Calculated properties

low-density amorphous InGaZnO₄ (5.53 g/cm³), O atom (bonded to 1 In and 2 Ga; to 1 In and 3 Ga without the defect; 3.57 Å from the defect) at interstitial H (charge -1; as H on metal; nearest metals In at 1.9 Å, In at 2.3 Å, Ga at 3.2 Å, In at 3.2 Å and In at 3.3 Å) by r2SCAN meta-GGA (remark: such values missed their lab check; a learned potential made the glass; usually not the lowest form at this charge; the sign means little, as η is near 1) -> quadrupole coupling C_Q of ¹⁷O 3.95 MHz, field-gradient asymmetry η 0.94